DFT results

compound & space group & method & remark & result \\
\hline
InGaAlN$_{3}$ & Cm & DFT (PBEsol) & without LO-TO splitting & top optical phonon 693 cm⁻¹ \\
Fr$_{2}$Ga$_{2}$Sb$_{2}$O & C2/m & DFT (PBEsol) & doubtful: the gap is so narrow that the bands may be inverted & mean electron mass 0.18 electron masses \\